Computed values

crystal & symmetry & functional & calculated bandgap [eV] \\
\hline
Bi$_8$InSe$_{12}$ & P-3m1, #164 & r2SCAN+rVV10 & 0.00 \\
W2Se3S & P63/mmc & HSE06 & 2.02 \\